crystal  space group  system  functional  remark  result
ordered AgSn$_{0.25}$Ge$_{0.75}$PH$_3$I$_2$Br  P1  -  hybrid DFT (HSE06)  -  volume 28.5 Å³ per atom
BaSiSe3  Pnma  -  hybrid DFT (HSE06)  -  theoretical band gap 2.72 eV
RhAc  Cmcm  -  DFT (r2SCAN)  -  elongation of the equilibrium shape 1.04; flatness of the equilibrium shape 1.4; share of the equilibrium shape on its main form of face 46 %; mean surface energy of the equilibrium shape 0.82 J/m²; formation energy of a 5 nm particle -0.515 eV per atom; sphericity of the equilibrium shape 0.89
Mo$_3$Al$_2$N$_6$  P6$_3$/mcm  -  a learned potential, on a structure that the potential relaxed and DFT didn't  -  volume by a learned potential, on a structure that it relaxed and DFT didn't 9.55 Å³ per atom; formation energy by a learned potential, on a structure that it relaxed and DFT didn't -0.859 eV per atom; energy above rivals by a learned potential, on a structure that it relaxed and DFT didn't 6 meV per atom
Nb$_2$HfO$_7$  Pa$\bar{3}$  -  DFT (r2SCAN)  -  shear modulus 27 GPa; Young's modulus 70 GPa
Ba2As  P-3m1  element: H  r2SCAN+rVV10  -  mean binding energy of H in the voids 0.88 eV; swelling on filling with H -22.9 %; H atoms taken up per formula unit 1
NbAlBaRaO$_6$  F$\bar{4}$3m  F at an interstitial site  the study of a defect (r2SCAN, against HSE06's band edges)  -  defect's formation energy in mid-gap, under the growth that favours it 3.98 eV; mid-gap cost of interstitial F from its element 0.05 eV
ReW$_7$Mg$_{23}$CuO$_{48}$  P1  -  r2SCANh  -  theoretical band gap 1.47 eV
Rb2NiTe2  C2/m  (21-1) surface, no spin  r2SCAN+rVV10  -  surface energy 0.44 J/m²
CdAgTlTe$_2$  Pnma  -  r2SCAN+rVV10  -  volume 29.8 Å³ per atom
TiV2C2  Fddd  -  DFT (r2SCAN)  -  volume 10.9 Å³ per atom
CdO$_2$  Pnnm  -  r2SCAN+rVV10  -  density 6.37 g/cm³; energy above competing phases 195 meV/atom; cohesive energy 3.05 eV/atom
olivine-type SnMg$_2$Se$_4$  -  Ag at an interstitial site  r2SCAN+rVV10  in a cell of 28 atoms, may include the filling of a band  binding energy of one added Ag atom -1.44 eV
NaCdIn2(PO4)3  C2/c  (110) surface  r2SCAN+rVV10  -  semilocal ionisation energy 7.57 eV; semilocal electron affinity 3.60 eV
Zr7PtB8N2  P-6m2  -  DFT (r2SCAN)  -  density 7.48 g/cm³; energy above competing phases 75 meV/atom; cohesive energy 7.01 eV/atom; states at Fermi level 0.20 per eV per atom
In$_7$Ag$_{24}$Si  Pm$\bar{3}$m  -  DFT (r2SCAN)  -  shear modulus 19 GPa; Young's modulus 53 GPa
Ti3AlGeSi4  I41/amd  (001) surface  DFT (r2SCAN)  -  surface energy 1.67 J/m²
Ta$_7$S  P4/nmm  -  r2SCAN+D4  -  density 15.24 g/cm³; states at Fermi level 0.89 per eV per atom
TaTiZrLiC$_2$S$_2$  P6$_3$mc  (0001) slab  DFT (r2SCAN)  -  surface energy 0.76 J/m²
YCu7O12  Im-3  (100) surface  DFT (r2SCAN)  -  surface energy 1.57 J/m²
Sn2Ta2O7  P1  -  hybrid DFT (HSE06)  -  theoretical least direct gap 1.84 eV
Y5Ge3C  P63/mcm  -  DFT (r2SCAN)  -  density 5.52 g/cm³; energy above competing phases 34 meV/atom; cohesive energy 5.29 eV/atom; states at Fermi level 0.70 per eV per atom
Co$_5$Ge  P$\bar{3}$m1  (11$\bar{2}$0) slab  DFT (r2SCAN)  -  work function 4.80 eV
CuBe2AlTe4  I-42m  (101) surface  r2SCAN+rVV10  -  surface energy 0.64 J/m²